Simulation summary

Within PBEsol on HSE06 geometries, the Sn–Y complex (Sn$_{Hf}$–Y$_{Hf}$) in monoclinic hafnium oxide (P2$_1$/c) (charge 0, spin 1/2, about C1 symmetry, nucleus: O with 3 Hf at 2.16 to 2.20 Å and 1 O at 2.23 Å, with the most spin) is found to have a ¹⁷O isotropic hyperfine coupling constant of -33.6 MHz, an anisotropic part b of the ¹⁷O hyperfine interaction (A∥ = a$_{iso}$ + 2b) of -73.5 MHz, a ¹⁷O quadrupolar coupling constant C$_Q$ of -6.93 MHz and a Voronoi spin population of the atom of 0.469 electrons.